According to transition-state theory on HSE06-D3(BJ)//r2SCAN+rVV10, tricarbonyl(cycloheptatriene)molybdenum adsorbed on a full inhibitor layer of acetic acid (bound by AcOH + OH* → C2H3O2* + H2O; 3.4 per nm²), less one molecule per cell, on amorphous SiO2 with 4.1 OH/nm² (1.45 nm² supercell, gas pressure 10 Pa) (remark: not checked against measurements; one patch of a glass that a learned potential made; the slab has a lower form; with estimated vibrations) has a log10 of the equilibrium fractional coverage of the molecular (non-dissociated) precursor state at 250 °C, ignoring its reactions of -6.7.